## B migration toward the interior of ruthenium at its stepped (10-15) surface, from the most stable adsorbed state of B to its most stable absorbed state at depth ≤ 2.15 Å, at 1.0 atoms/nm²
r2SCAN+rVV10 + harmonic transition-state theory on rescaled rev-vdW-DF2 geometries and vibrations results
remark: not checked against measurements; the highest saddle may be that of a move along the surface; the saddle leads to a state with a displaced host atom
log₁₀(k/s⁻¹) at 200 °C: -6.1
log₁₀(k/s⁻¹) at 300 °C: -2.7
log₁₀(k/s⁻¹) at 400 °C: -0.4

## a-In-Zn-O (cation ratio In:Zn = 1:1), O atom (of those within 4 Å) whose 1s level changes most at an O vacancy holding two H (charge 0)
LAK ΔSCF on r2SCAN geometries results
remark: not checked against measurements; a learned potential made the glass; some sites aren't minima in HSE06; some sites include a lasting rearrangement of the glass
site-averaged O 1s CLS (7 sites, site BE minus mean O BE in the defect-free film): 0.01 eV
O 1s chemical shift with respect to the average O 1s binding energy in the defect-free film, lowest of 7 sites: -0.19 eV
O 1s BE shift vs. the defect-free film's O mean (highest of 7 sites): 0.41 eV
1-standard-deviation spread of the O 1s XPS chemical shift over 7 sites: 0.20 eV

## Ni(100) (FM state) with Br on one Ni site 5.2 Å deep
RPBE on rescaled rev-vdW-DF2 geometries results
remark: the same calculation in rev-vdW-DF2 missed its lab check on pure metals
substitutional defect formation energy E_f (Br source: gaseous HBr − ½ H2, Ni sink: ferromagnetic solid Ni): 3.17 eV

## amorphous phase of In-Ga-Zn-O with 2:1:3 cation stoichiometry, O atom (bonded to 2 In and 2 Zn; 3.04 Å from the defect) at an O vacancy (charge +2; the missing O was bonded to 2 In and 1 Zn; nearest metals In at 2.3 Å, In at 2.5 Å, Zn at 2.8 Å, Ga at 2.9 Å and Ga at 3.0 Å)
LAK on r2SCAN geometries results
remark: such values missed their lab check; a learned potential made the glass
C_Q(¹⁷O): 3.62 MHz

## reconstructed bare monoclinic HfO2(001) with O then replaced by 2 Cl at 2.8 per nm², recoil ejection of Cl from the surface, individual trajectory of chlorine recoiling perpendicularly outward from 2.26 Å below the slab's highest atom, initial kinetic energy 7.568 eV, 3 Cl–Hf bonds to the surface, 0 K, 1.06 nm² cell
r2SCAN molecular dynamics results
net upward shift of the chlorine atom 8.37 fs into the trajectory: 0.53 Å
net upward shift of the chlorine atom 17.2 fs into the trajectory: 1.07 Å
net upward shift of the chlorine atom 25.15 fs into the trajectory: 1.52 Å
net upward shift of the chlorine atom 35.73 fs into the trajectory: 2.05 Å
net upward shift of the chlorine atom 47.66 fs into the trajectory: 2.58 Å
net upward shift of the chlorine atom 58.66 fs into the trajectory: 3.02 Å

## elemental silicon-I, Se-Ni pair (Se_{Si}–Ni_{i}), charge +1, spin 1/2, about Cs symmetry, nucleus: Se with 1 Ni at 2.43 Å and 4 Si at 2.46 to 2.68 Å, part of the defect, 2.49 Å from the atom with the most spin
PBEsol on HSE06 geometries results
remark: probably depends on the cell's size
N↑ − N↓ in the atom's Voronoi cell: 0.051 electrons

## reactant complex of the gas-phase oxidative addition Mo(EtCp)2 + Si2H6 → Mo(EtCp)2(SiH3)2, spin triplet
PBE0-D3(BJ)//ωB97X-D3(BJ) results
remark: not checked against measurements
enthalpy at 298 K with respect to the infinitely separated reactants: -11.6 kJ mol⁻¹

## Ir (iridium) (space group Fm-3m), (111) cleavage with Hf replacing Ir atoms at the fracture plane, 3.91 Hf atoms/nm² (1 per 4 primitive surface cells), charge-neutral supercell, cleaved between atomic layers 2.22 Å apart
r2SCAN results
decohesion energy without relaxation at a separation of 0.25 Å beyond the equilibrium interplanar spacing: 0.528 J/m^2
decohesion energy without relaxation at a separation of 0.45 Å beyond the equilibrium interplanar spacing: 1.309 J/m^2
decohesion energy without relaxation at a separation of 0.65 Å beyond the equilibrium interplanar spacing: 2.114 J/m^2
decohesion energy without relaxation at a separation of 0.9 Å beyond the equilibrium interplanar spacing: 2.987 J/m^2
decohesion energy without relaxation at a separation of 1.4 Å beyond the equilibrium interplanar spacing: 4.157 J/m^2
decohesion energy without relaxation at a separation of 2.2 Å beyond the equilibrium interplanar spacing: 4.921 J/m^2

## pristine GaAs(110), surface As atom (bonded to 3 Ga, and to Al of the adsorbate; 0.1 Å below the adsorbate-free surface's top heavy atom; one of 2 alike) beside the adsorbed product of the step AlMe3 → AlMe2* + Me*, surface coverage 0.74 nm⁻²
HSE06 ΔSCF on r2SCAN+rVV10 geometries results
remark: its lab check passed, but had no case like this; its calibration, in a metal, may not carry over; the product may have lower forms
As 3d5/2 BE (vs. E_vac of the adsorbate-free surface, one-point calibration to experiment): 45.66 eV

## Si-H bond cleavage in SiH(GeH3)(OH)-H (SiGe cluster model) by aqueous HF2⁻, with 3 extra explicit water molecules and 1 M etchant, via an associative route
DLPNO-CCSD(T)/CBS//B3LYP-D4 plus ωB97M-V/SMD solvation results
remark: this method missed its lab check; the change with temperature is unreliable
log10(k_Eyring/s⁻¹) per bond at 80 °C with 1 mol/L etchant: 1.7

## one Re atom on free-standing monolayer 1H-NbS2 with one S vacancy in the upper face, where it lands from above, in a periodic sheet of 47 atoms
rev-vdW-DF2 results
φ on the metal-atom side: 5.90 eV

## wurtzite AlN with C on 4.17% of the anion sites and O on 4.17% of the anion sites, stress-free, Al48C2N44O2 cell, uniform polarization reversal through the layered hexagonal structure
LDA results
remark: the same calculation in r2SCAN+rVV10 missed its lab check; real films switch at far lower fields
ideal coercive field from the steepest point of the switching energy profile, forward: 24.4 MV/cm
intrinsic coercive field from the maximum slope of the switching path, backward: 24.4 MV/cm

## CF2/α-cristobalite SiO2(101) with 4.9 Si–H nm⁻², not dissociated, surface concentration 0.61E14 cm-2
r2SCAN+rVV10 results
remark: at best metastable, as a reacted form is lower in r2SCAN+rVV10
smallest interatomic distance between non-bonded adsorbate C and surface Si atoms: 3.51 Å
largest Δd(C-F) on adsorption: -0.001 Å

## cyclo[C(CH3)(SiCl)CHCHCHCH]* → cyclo[C(CH3)(Si)CHCHCHCH]* + Cl* over Si-terminated HfSi(210) in the b < c < a axis setting
harmonic transition-state theory on optB88-vdW//rev-vdW-DF2 results
remark: the same calculation in rev-vdW-DF2 missed its lab check on barriers
200 °C forward rate constant, log10(k/s⁻¹): 10.3
300 °C forward rate constant, log10(k/s⁻¹): 10.7
400 °C forward rate constant, log10(k/s⁻¹): 11.0
log₁₀(k_−1/s⁻¹), reverse step, per site with θ = 1 for each reacting adsorbate, T = 300 °C: 11.2

## amorphous phase of In-Ga-Zn-O with 10:1:1 cation stoichiometry, O atom (bonded to 2 In and 1 Ga; 2.66 Å from the defect) at an O vacancy (charge +2; the missing O was bonded to 2 In and 1 Ga; nearest metals Ga at 2.1 Å, In at 2.4 Å, In at 2.4 Å, Zn at 2.9 Å and In at 3.5 Å)
LAK on r2SCAN geometries results
remark: such values missed their lab check; a learned potential made the glass
C_Q(¹⁷O): 4.38 MHz

## a-Ga-Zn-O (cation ratio Ga:Zn = 1:1), O atom (neighbours Ga at 1.82 Å (which has 4 O), Zn at 1.89 Å (3 O), Ga at 1.89 Å (4 O); 2.89 Å from the defect) at an O vacancy (charge +2; the missing O was bonded to 2 Ga and 2 Zn; nearest metals Ga at 1.9 Å, Zn at 2.2 Å, Zn at 2.3 Å, Ga at 3.3 Å and Zn at 3.6 Å), broadening of 1 eV, energy axis shifted so the ZnO peak matches experiment
r2SCAN with a full core hole results
remark: such values missed their lab check; a learned potential made the glass; includes a lasting rearrangement of the glass
O K-edge absorption onset at a cross section of 0.25 Mb: 532.41 eV
centre of gravity of the oxygen K-edge X-ray absorption spectrum over 528–548 eV: 538.82 eV
O K-edge NEXAFS peak position (1st of 3): 533.5 eV
energy position of oxygen K-edge XANES peak 2 of 3: 535.3 eV
O K-edge XANES peak position (peak 3 of 3): 537.0 eV